DFT results

According to PBE, ordered Hf0.75Zr0.25O2 in I-42m, no. 121 ((001)-plane biaxial strain: +2%) has an energy relative to the unstrained cell of 14.84 meV/atom and a mean in-plane stress, positive in tension of 10.53 GPa. At the LDA level, rutile TiO2 in P42/mnm (+1% biaxial strain in the (001) plane) shows an energy relative to the unstrained cell of 2.484 meV/atom and a mean in-plane stress, positive in tension of 3.900 GPa.